Simulation summary

a tetragonal Ni8Ti(100) slab [#139] (14.9 Å thick layer) was studied in GGA-PBEsol, where its density of electronic states g(E) within roughly 0.2 eV on either side of the Fermi level equals 1.392 states/eV per atom, its DOS spin polarization near E_F equals -54.24 % and its highest spin magnetic moment among all atomic sites equals 0.648 Bohr magnetons.
Within SevenNet-l3i5 (machine-learned potential), cubic MnTe2 [#205] is found to have an average volume per atom of 25.0 Å³ per atom.
orthorhombic BiSrAs [#63] was studied in HSE12, where its calculated VBM–CBM gap equals 0.00 eV.
A neutral Li vacancy in Li2ZnGeO4 [Pmn21] (32-atom cell, from the pure elements) was studied in PET-OMat-S (machine-learned potential), where its defect formation energy equals 4.97 eV.
Within HISS, a tetragonal VTlCs2Se4(100) slab [#121] (8.4 Å thick layer) (remark: doubtful: it includes the strain energy of another functional's geometry) is found to have a surface formation energy of 0.15 J/m^2.
Within rev-vdW-DF2, a neutral C-on-N antisite in TiNb3C2N2 [I4/mmm] (32-atom cell) is found to have a density of electronic states g(E) within roughly 0.4 eV on either side of the Fermi level of 0.396 states/eV per atom.
A Mn substitutional on Zn (site 1 of 2) in trigonal ZnCd3S4 [#156] (1/6 substitution) was studied in GGA-PBEsol, where its total magnetic moment per cell equals 5 Bohr magnetons and its highest spin magnetic moment among all atomic sites equals 4.200 Bohr magnetons.
Within GGA-PBEsol, Ca2Ir4Ga3Sn [P-4m2] is found to have a density of electronic states g(E) within roughly 0.4 eV on either side of the Fermi level of 0.427 states/eV per atom.
Within LDA, a Cu substitutional on Co in tetragonal CoFeMn2N4 [#82] (1/4 substitution) (remark: doubtful: it includes the strain energy of another functional's geometry) is found to have an energy of substitution of 1.05 eV.
Within r2SCAN+SOC, a neutral vacant Zn site (site 5 of 5) in rhombohedral Zn5Se3Te2 [#160] (40-atom simulation cell, with respect to the elemental phases) (remark: doubtful: it includes the strain energy of another functional's geometry) is found to have a defect formation energy of 2.73 eV.
Within GGA-PBEsol, Cd4ZnSSe4 [R3m] is found to have a bulk modulus of 55 GPa.
A Sb substitutional on Ca (site 2 of 2) in monoclinic SnZrCa2N4 [#10] (1/8 substitution) was studied in r2SCAN+SOC, where its calculated maximum bandgap in the neighbourhood of the Fermi energy equals 0.765 eV and its calculated energy gap between occupied and unoccupied states equals 0.000 eV.
Within mBEEF, Ag substituting for Hg in HgGaAlTe4 [I-4] (1 in 5) is found to have a calculated maximum bandgap in the neighbourhood of the Fermi energy of 1.501 eV and a calculated energy gap between occupied and unoccupied states of 0.000 eV.
Within HSE, MoRu6Al5 [Immm] is found to have a density of electronic states g(E) within roughly 0.4 eV on either side of the Fermi level of 0.301 states/eV per atom.
orthorhombic MoTa5Si8 [#38] was studied in rMS-RPBEl (remark: doubtful: it includes the strain energy of another functional's geometry), where its alloy formation enthalpy from the I4/mmm parent compounds Mo3Si4 and Ta3Si4 equals 1.192 meV atom⁻¹.
Within GGA-PBEsol, Zr2Co2Sn [P4/mbm] is found to have an average volume per atom of 16.4 Å³ per atom.